Computed values

- lead solute at the Σ5 (310)[001] coincidence-site-lattice symmetric tilt boundary in bcc molybdenum, 0.78 nm² per solute atom: DFT (PBEsol) (remark: only its sign in r2SCAN was checked against measurements) Rice-Wang change in the work of separation per solute atom (negative if embrittling) (solute at its most stable site on either fracture surface) -2.98 eV
- Li segregated at the Σ3 (111)[1-10] symmetric tilt grain boundary in fcc Cu, 0.66 nm² per solute atom: DFT (r2SCAN) (remark: only its sign was checked against measurements) Rice-Wang change in the work of separation per solute atom (negative if embrittling) (solute at its most stable site on either fracture surface) -0.79 eV, change in the work of separation per area (solute at its most stable site on either fracture surface) -0.19 J/m²